Simulation summary

compound	symmetry	system	theory	remark	result
alpha-quartz silicon(IV) oxide	No. 154	Yb on the Si site, sublattice concentration 1/9	PET-OMat-S (machine-learned potential)	-	energy of substitution 1.2 eV
vanadium trifluoride	No. 62	-	PBEsol+DMFT	-	largest lasting magnetic moment of any d shell in the paramagnetic regime 1.964 μ_B; largest instantaneous d-shell magnetic moment 2.080 μ_B
Ca3Ni2Sn4	C2/m	(010) surface, 4.6 Å film	DFT-HSE06	doubtful: it includes the strain energy of another functional's geometry	surface energy γ 0.9 J/m^2
Sr2In3Bi2	No. 12	(110) face, film thickness 9.5 Å	N12	-	vacuum work function 2.9 eV
Zr6TiBi2	No. 157	neutral Zr on the Bi site, 27-atom host supercell	DFT-HSE06	doubtful: the average over energy may be far from the value at the Fermi level itself, and can even change the other way	DOS near E_F (about ±0.4 eV) 0.600 states/eV per atom
Cu5Al11	No. 99	-	DFT-r2SCAN	-	DOS near E_F (about ±0.4 eV) 0.327 states/eV per atom
CoNiZnGe	No. 216	-	BEEF-vdW	doubtful: it includes the strain energy of another functional's geometry	formation energy per atom -0.1 eV per atom
K2LiRhH6	Fm-3m	-	DFT-HSE06	-	CBM effective mass 0.60 m0
Ni3Cu5In4	No. 164	-	DFT-PBEsol	without LO-TO splitting	highest Γ-point phonon frequency 216 1/cm
TaIrGe	No. 62	-	DFT-PBEsol	-	V/N 15 Å³/atom
AgAl	P63/m	(0001) surface, 9.4 Å film	DFT-HSE06	-	DOS near E_F (about ±0.2 eV) 0.251 states/eV per atom
Sn2AsTe	R3m	-	vdW-DF-cx	doubtful: it includes the strain energy of another functional's geometry	formation energy per atom -0.1 eV per atom
CsTl4I5	No. 71	(100) face, film thickness 9.9 Å	GAM	-	valence band maximum below the vacuum level 5.0 eV
SrZn2InGa	No. 44	(010) face, film thickness 8.7 Å	r2SCAN+D4	-	vacuum work function 3.7 eV
Cd6ZnTe7	No. 160	-	DFT-HSE06	-	calculated widest band gap in the vicinity of the Fermi level 1.501 eV; calculated HOMO-LUMO gap 1.501 eV
Sc5AsTe5	C2/m	-	r2SCAN+SOC	doubtful: it includes the strain energy of another functional's geometry	formation energy per atom -1.5 eV per atom
SrIrZnO5	C2/c	Ga substituting for Zn, 1 in 4	HSEsol	doubtful: the cell isn't fully relaxed	DOS near E_F (about ±0.4 eV) 0.033 states/eV per atom; spin polarisation near the Fermi level -3.43 %; total spin magnetic moment of the cell 9 μ_B; maximum local spin moment 1.310 μ_B
Pd8AuSn2	No. 12	(110) face, film thickness 7.8 Å	r2SCAN+rVV10	-	calculated E_gap 0.0 eV
Fe11Si5	No. 221	Ge on the Si site (site 2 of 3), sublattice concentration 1/10	DFT-HSE06	-	DOS near E_F (about ±0.4 eV) 0.418 states/eV per atom; total spin magnetic moment of the cell 49.74 μ_B; maximum local spin moment 2.952 μ_B
rhombohedral lanthanum aluminium oxide	No. 167	Ru on the Al site, 12.5% Ru substitution	DFT-r2SCAN	-	total spin magnetic moment of the cell 1 μ_B; maximum local spin moment 0.650 μ_B
Ti4CrGa3	I4/mmm	(100) surface, 10.7 Å film	SOGGA	-	vacuum work function 4.4 eV
Ti3ZnO	No. 63	neutral missing Ti atom (site 1 of 2), 30-atom cell, μ_i = μ_i(pure element)	DFT-PBEsol	-	formation energy 2.4 eV
ScRu4Sn3	No. 139	(100) face, film thickness 9.0 Å	DFT-HSE06	-	calculated E_gap 0.0 eV
lithium fluoride	No. 139	neutral missing Li atom, -1.6% biaxial (001) strain, 32-atom supercell, F-rich conditions	PBEsol+D3(BJ)	doubtful: it includes the strain energy of another functional's geometry	formation energy 1.0 eV